Calculated properties

We ran r²SCAN on Al5GaP6 (space group P-4m2) and found that its atomic volume is 20.4 Å3/atom.
When Fe2LaPSi (space group I4mm) is calculated with SevenNet-l3i5 (machine-learned potential), the atomic volume is 15.9 Å3/atom.
We ran r2SCAN+SOC on AlAuTiZn (space group F-43m) and found that its atomic volume is 15.7 Å3/atom.
When AlGa2Ti (space group I-4m2) is calculated with GGA-PBEsol, the atomic volume is 15.3 Å3/atom.
We ran LDA on ordered In0.25Al0.75As0.5Sb0.5 (space group R3m) ((0001) in-plane biaxial strain of -1.5%) and found that its atomic volume is 26.1 Å3/atom.
We ran GGA-PBEsol on La2OSe (space group P4/mmm) and found that its atomic volume is 22.7 Å3/atom.
When AsCu4 (space group I4/m) is calculated with MACE-MPA-0 (machine-learned potential), the atomic volume is 12.9 Å3/atom.
We ran HSE06 on CSScY (space group P6_3mc) and found that its atomic volume is 17.1 Å3/atom.